Computed values

## rhombohedral MgCePN [R-3m]
DFT (r2SCAN) results
ΔE_f: -1.32 eV per atom

## tetragonal IrNiTa4 [I422]
DFT (r2SCAN) results
ΔE_f: -0.38 eV per atom

## Ba6AgTe2I3 [C2/m]
r2SCAN+rVV10 results
ΔE_f: -1.53 eV per atom

## monoclinic CeSbOS2 [P2_1/m]
r2SCAN+rVV10 results
ΔE_f: -1.92 eV per atom

## triclinic C2H4LiNaO5 [P-1]
r2SCAN+rVV10 results
ΔE_f: -1.33 eV per atom

## tetragonal Rh2VNb [P4/mmm]
DFT (r2SCAN) results
ΔE_f: -0.46 eV per atom

## tetragonal AgBa2Te4 [P-4m2]
r2SCAN+rVV10 results
ΔE_f: -1.23 eV per atom

## tetragonal Sn3IrY [I4mm]
DFT (r2SCAN) results
ΔE_f: -0.40 eV per atom

## tetragonal Y3Si2 [P4/mbm]
DFT (r2SCAN) results
ΔE_f: -0.78 eV per atom

## cubic ZrAu3Te4 [P-43m]
r2SCAN+rVV10 results
ΔE_f: -0.39 eV per atom

## NbWMo2 [Immm]
DFT (r2SCAN) results
ΔE_f: -0.06 eV per atom

## ZrNi6Ga [P4/mmm]
DFT (r2SCAN) results
ΔE_f: -0.35 eV per atom

## hexagonal Ni12Ca2As7 [P-6]
DFT (r2SCAN) results
ΔE_f: -0.49 eV per atom

## AgAuTe2Se2 [P2/c]
r2SCAN+rVV10 results
ΔE_f: -0.08 eV per atom

## tetragonal YRbS4 [P4/nbm]
DFT (r2SCAN) results
ΔE_f: -1.43 eV per atom

## cubic InZnCuY [F-43m]
DFT (r2SCAN) results
ΔE_f: -0.37 eV per atom